Computed values

r2SCAN meta-GGA run on SrRhZn₄ (space group Pmma) finished: D(EF) = 0.37 per eV per atom
r2SCAN meta-GGA run on BaCo₂Ge₂ (space group I4/mmm) finished: EFG tensor eigenvalue Vzz for Ba = -10.3 ×10²¹ V/m², EFG asymmetry parameter η at the Ba site = 0.30, size of the Ba NMR quadrupolar coupling CQ = 58.8 MHz, position of the highest-frequency peak in the barium NQR spectrum = 29.8 MHz, EFG tensor eigenvalue Vzz for Co = 1.55 ×10²¹ V/m², EFG asymmetry parameter η at the Co site = 0.15